Computed values

- a-InGaZnO (In:Ga:Zn = 1:3:2), Zn atom (bonded to 3 O; 3.34 Å from the defect) at an O vacancy (charge +2; the missing O was bonded to 2 In, 1 Ga and 1 Zn; nearest metals Zn at 2.2 Å, In at 2.3 Å, In at 2.3 Å, Ga at 2.9 Å and Ga at 3.2 Å): DFT-r2SCAN (remark: not checked against measurements; a learned potential made the glass; without the cell's charged background, about 0.2 eV higher per unit of positive charge; with the core hole its sign may differ) Zn 1s binding energy shift in the initial-state approximation, relative to the Zn mean in the pristine film 0.86 eV, defect-induced initial-state shift in the Zn 1s binding energy of the same atom 0.09 eV
- a-InGaZnO (In:Ga:Zn = 1:3:6), Zn atom (with a share of the trapped electrons; neighbours O at 1.97, 2.03 and 2.12 Å; nearest metal Zn at 2.53 Å; 1.76 Å from the defect) at an O vacancy holding one H (charge -1; as H on metal; the missing O was bonded to 1 In, 1 Ga and 2 Zn; nearest metals Zn at 1.6 Å, Zn at 1.8 Å, Ga at 2.2 Å, In at 2.3 Å and Zn at 2.6 Å): DFT-r2SCAN (remark: not checked against measurements; a learned potential made the glass; it may ionize in a larger cell; metals trap two of the electrons, and in HSE06 such forms are almost never as stable as charge +1; without the cell's charged background, about 0.2 eV higher per unit of positive charge; with the core hole its sign may differ) Zn 1s binding energy shift in the initial-state approximation, relative to the Zn mean in the pristine film 0.45 eV, defect-induced initial-state shift in the Zn 1s binding energy of the same atom 0.29 eV
- amorphous In-Ga-Zn oxide (In:Ga:Zn = 2:1:3), Zn atom (bonded to 4 O; 3.23 Å from the defect) at an O vacancy (charge +2; the missing O was bonded to 2 Ga and 2 Zn; nearest metals Ga at 2.1 Å, Zn at 2.2 Å, Zn at 2.4 Å, Ga at 2.4 Å and Zn at 3.2 Å): DFT-r2SCAN (remark: not checked against measurements; a learned potential made the glass; without the cell's charged background, about 0.2 eV higher per unit of positive charge; with the core hole its sign may differ) Zn 1s binding energy shift in the initial-state approximation, relative to the Zn mean in the pristine film 0.40 eV, defect-induced initial-state shift in the Zn 1s binding energy of the same atom 0.31 eV
- amorphous In-Zn oxide (In:Zn = 1:1), Zn atom (neighbours O at 1.89, 1.93, 1.99 and 2.07 Å; nearest metal Zn at 2.82 Å; 2.58 Å from the defect) at interstitial H (charge +1; as a hydroxyl; nearest metals Zn at 2.3 Å, Zn at 2.3 Å, Zn at 2.6 Å, Zn at 2.9 Å and In at 3.0 Å): DFT-r2SCAN (remark: not checked against measurements; a learned potential made the glass; without the cell's charged background, about 0.2 eV higher per unit of positive charge; with the core hole its sign may differ) Zn 1s binding energy shift in the initial-state approximation, relative to the Zn mean in the pristine film 0.18 eV, defect-induced initial-state shift in the Zn 1s binding energy of the same atom 0.24 eV
- amorphous oxide of Ga and Zn in the atomic ratio 1:2, Zn atom (with a share of the trapped electrons; neighbours O at 1.95, 1.95 and 2.02 Å; nearest metal Ga at 2.51 Å; 1.42 Å from the defect) at an O vacancy (charge 0; the missing O was bonded to 1 Ga and 3 Zn; nearest metals Zn at 1.4 Å, Ga at 1.7 Å, Zn at 1.9 Å, Zn at 2.4 Å and Zn at 3.4 Å): DFT-r2SCAN (remark: not checked against measurements; a learned potential made the glass; with the core hole its sign may differ) Zn 1s binding energy shift in the initial-state approximation, relative to the Zn mean in the pristine film 0.36 eV, defect-induced initial-state shift in the Zn 1s binding energy of the same atom 0.93 eV